Calculated properties

r2SCAN run on lithium hexahydroxostannate in P21/c, #14, T/K = 300 finished: phononic thermal diffusivity = 1.9 mm²/s, specific-heat-weighted anharmonic phonon linewidth in percent of frequency = 2.5